r2SCAN+rVV10 shifted to the HSE06 gap predicts that Na2BiInSe4 in P2/m has a theoretical onset energy in excess of the band gap Eg of 0.96 eV, a photon energy at which the direct absorption coefficient reaches 10 μm⁻¹ of 2.66 eV, a direct optical absorption coefficient α at λ = 589 nm of 0.14 per μm and an ideal solar cell efficiency for a 0.5 μm thick absorber with direct absorption only of 9.2 %.